Computed values

[r2SCAN with HSE06 band edges] Ba2TiO4 (P21/c), C on O's site, site 4e at 0.14 0.68 0.64 (remark: further charges may be stable): N_unpaired (q = +2) = 0.00
[r2SCAN with HSE06 band edges] ordered In0.25Ga0.75N (#8), N(i) center: N_unpaired (q = +3) = 0.00
[r2SCAN with HSE06 band edges] lithium oxide (Li2O) (#225), N(O) center: N_unpaired (q = +3) = 2, N_unpaired (q = +2) = 1
[r2SCAN with HSE06 band edges] double perovskite barium magnesium tungstate, Ba(Mg) center: N_unpaired (q = +2) = 0.00, N_unpaired (q = +1) = 1, N_unpaired (q = 0) = 0.00
[r2SCAN with HSE06 band edges] SrZr4(PO4)6 (R-3), O vacancy, site 18f at 0.0 0.18 0.09: N_unpaired (q = -2) = 2
[r2SCAN with HSE06 band edges] La2ScAlO6 (#14), V(O) center, site 4e at 0.19 0.01 0.26: N_unpaired (q = -2) = 2
[r2SCAN+rVV10 with HSE06 band edges] ordered In0.25Al0.75Sb (#215), Ce(In) center: N_unpaired (q = -1) = 2
[r2SCAN with HSE06 band edges] RbZn2(HPO4)(PO4) (#2), V(H) center: N_unpaired (q = +1) = 0.00, N_unpaired (q = 0) = 1, N_unpaired (q = -1) = 0.00